Calculations on substitutional tellurium on the sulfur site (next to 2 Cu and 1 V) in orthorhombic VCu2RbS4 [#40] (substituted fraction x = 1/16) with MACE-MPA-0 (machine-learned potential) yield a substitution energy of 0.91 eV.

Calculations on substitutional silicon on the germanium site (site 8 of 9) in rhombohedral Ge9C [#160] (substituted fraction x = 1/36) with DFT-r2SCAN yield a substitution energy of -0.36 eV.

Calculations on substitutional gallium on the tin site in tetragonal SnSi5C6 [#115] (substituted fraction x = 1/4) with BLYP (remark: doubtful: it includes the strain energy of another functional's geometry) yield a substitution energy of -1.13 eV.

Calculations on substitutional potassium on the cesium site in monoclinic CsHF [#12] (substituted fraction x = 1/8) with DFT-r2SCAN yield a substitution energy of 0.05 eV.